DFT results

an optimally tuned hybrid (PBE-based) predicts that monoclinic RuPS (#14) has an optimally tuned short-range exact-exchange fraction of 7.1 % and a WF spread Ω for the orbital used to tune the hybrid of 2.17 Å².
an optimally tuned hybrid (PBE-based) gives tetragonal BaSrScNbO<sub>6</sub> (#82) an optimally tuned short-range exact-exchange fraction of 23.2 % and a WF spread Ω for the orbital used to tune the hybrid of 1.72 Å².
an optimally tuned hybrid (PBE-based) gives rhombohedral Ca<sub>2</sub>Mo<sub>3</sub>O<sub>8</sub> (#160) an optimally tuned short-range exact-exchange fraction of 16.5 % and a WF spread Ω for the orbital used to tune the hybrid of 5.27 Å².
an optimally tuned hybrid (PBE-based) gives KYGeS4 (P21) an optimally tuned short-range exact-exchange fraction of 34.2 % and a WF spread Ω for the orbital used to tune the hybrid of 2.05 Å².
an optimally tuned hybrid (PBE-based) gives KDA (KDA) (#122) an optimally tuned short-range exact-exchange fraction of 32.1 % and a WF spread Ω for the orbital used to tune the hybrid of 3.57 Å².
an optimally tuned hybrid (PBE-based) gives cubic Cs<sub>2</sub>TlBiF<sub>6</sub> (#225) an optimally tuned short-range exact-exchange fraction of 60.6 % and a WF spread Ω for the orbital used to tune the hybrid of 2.22 Å².
an optimally tuned hybrid (PBE-based) gives cubic rubidium telluride an optimally tuned short-range exact-exchange fraction of 45.4 % and a WF spread Ω for the orbital used to tune the hybrid of 3.23 Å².
an optimally tuned hybrid (PBE-based) gives orthorhombic Hf<sub>2</sub>SnO<sub>6</sub> (#60) an optimally tuned short-range exact-exchange fraction of 27.3 % and a WF spread Ω for the orbital used to tune the hybrid of 1.01 Å².
an optimally tuned hybrid (PBE-based) predicts that orthorhombic barium orthosilicate (#62) has an optimally tuned short-range exact-exchange fraction of 31.0 % and a WF spread Ω for the orbital used to tune the hybrid of 1.24 Å².
an optimally tuned hybrid (PBE-based) gives K3TlO3 (C2/m) an optimally tuned short-range exact-exchange fraction of 21.1 % and a WF spread Ω for the orbital used to tune the hybrid of 1.25 Å².
an optimally tuned hybrid (PBE-based) gives cubic KTl<sub>3</sub>Br<sub>4</sub> (#221) an optimally tuned short-range exact-exchange fraction of 43.7 % and a WF spread Ω for the orbital used to tune the hybrid of 3.58 Å².
an optimally tuned hybrid (PBE-based) gives K3YV2O8 (P-3m1) an optimally tuned short-range exact-exchange fraction of 23.2 % and a WF spread Ω for the orbital used to tune the hybrid of 1.05 Å².
an optimally tuned hybrid (PBE-based) gives double perovskite barium lutetium tantalate an optimally tuned short-range exact-exchange fraction of 24.3 % and a WF spread Ω for the orbital used to tune the hybrid of 1.46 Å².
an optimally tuned hybrid (PBE-based) gives orthorhombic TlNbWO<sub>6</sub> (#46) an optimally tuned short-range exact-exchange fraction of 19.7 % and a WF spread Ω for the orbital used to tune the hybrid of 1.30 Å².
an optimally tuned hybrid (PBE-based) gives tetragonal Mg<sub>3</sub>ZnSe<sub>4</sub> (#121) an optimally tuned short-range exact-exchange fraction of 41.9 % and a WF spread Ω for the orbital used to tune the hybrid of 2.26 Å².
an optimally tuned hybrid (PBE-based) gives cubic Ba<sub>2</sub>LuNbO<sub>6</sub> (#225) an optimally tuned short-range exact-exchange fraction of 23.7 % and a WF spread Ω for the orbital used to tune the hybrid of 1.48 Å².
an optimally tuned hybrid (PBE-based) predicts that orthorhombic Cs<sub>2</sub>TeSe<sub>4</sub> (#63) has an optimally tuned short-range exact-exchange fraction of 28.0 % and a WF spread Ω for the orbital used to tune the hybrid of 2.69 Å².
an optimally tuned hybrid (PBE-based) gives Sc2Hf5O13 (P1) an optimally tuned short-range exact-exchange fraction of 26.7 % and a WF spread Ω for the orbital used to tune the hybrid of 1.07 Å².
an optimally tuned hybrid (PBE-based) predicts that cubic TlBe<sub>2</sub>F<sub>5</sub> (#213) has an optimally tuned short-range exact-exchange fraction of 63.7 % and a WF spread Ω for the orbital used to tune the hybrid of 0.97 Å².
an optimally tuned hybrid (PBE-based) predicts that monoclinic Y<sub>2</sub>MgGeO<sub>6</sub> (#14) has an optimally tuned short-range exact-exchange fraction of 27.9 % and a WF spread Ω for the orbital used to tune the hybrid of 1.07 Å².
an optimally tuned hybrid (PBE-based) predicts that TlInSe2 (I-4m2) has an optimally tuned short-range exact-exchange fraction of 26.9 % and a WF spread Ω for the orbital used to tune the hybrid of 2.79 Å².
an optimally tuned hybrid (PBE-based) predicts that cubic rubidium magnesium fluoride has an optimally tuned short-range exact-exchange fraction of 45.1 % and a WF spread Ω for the orbital used to tune the hybrid of 0.87 Å².
an optimally tuned hybrid (PBE-based) predicts that CaMgZnAs2 (P2/m) has an optimally tuned short-range exact-exchange fraction of 27.8 % and a WF spread Ω for the orbital used to tune the hybrid of 3.27 Å².
an optimally tuned hybrid (PBE-based) gives cubic Ba<sub>2</sub>GaTaO<sub>6</sub> (#225) an optimally tuned short-range exact-exchange fraction of 23.4 % and a WF spread Ω for the orbital used to tune the hybrid of 1.46 Å².
an optimally tuned hybrid (PBE-based) predicts that rhombohedral rubidium calcium chloride (#167) has an optimally tuned short-range exact-exchange fraction of 50.1 % and a WF spread Ω for the orbital used to tune the hybrid of 1.43 Å².
an optimally tuned hybrid (PBE-based) predicts that trigonal HfAs<sub>2</sub>O<sub>6</sub>F<sub>2</sub> (#147) has an optimally tuned short-range exact-exchange fraction of 31.6 % and a WF spread Ω for the orbital used to tune the hybrid of 1.46 Å².
an optimally tuned hybrid (PBE-based) predicts that tetragonal potassium hexachlorotantalate(V) (#82) has an optimally tuned short-range exact-exchange fraction of 42.5 % and a WF spread Ω for the orbital used to tune the hybrid of 1.41 Å².
an optimally tuned hybrid (PBE-based) gives monoclinic LiBaPb<sub>2</sub>MgF<sub>9</sub> (#8) an optimally tuned short-range exact-exchange fraction of 41.8 % and a WF spread Ω for the orbital used to tune the hybrid of 0.91 Å².
an optimally tuned hybrid (PBE-based) gives rhombohedral SrMg(CO<sub>3</sub>)<sub>2</sub> (#148) an optimally tuned short-range exact-exchange fraction of 36.6 % and a WF spread Ω for the orbital used to tune the hybrid of 1.57 Å².
an optimally tuned hybrid (PBE-based) predicts that alpha-NaFeO2-type SrHfN<sub>2</sub> has an optimally tuned short-range exact-exchange fraction of 16.0 % and a WF spread Ω for the orbital used to tune the hybrid of 2.03 Å².
an optimally tuned hybrid (PBE-based) predicts that tetragonal Hg<sub>2</sub>SiO<sub>4</sub> (#88) has an optimally tuned short-range exact-exchange fraction of 29.4 % and a WF spread Ω for the orbital used to tune the hybrid of 0.93 Å².
an optimally tuned hybrid (PBE-based) gives Cs2MgSiTe4 (I-42m) an optimally tuned short-range exact-exchange fraction of 38.3 % and a WF spread Ω for the orbital used to tune the hybrid of 3.22 Å².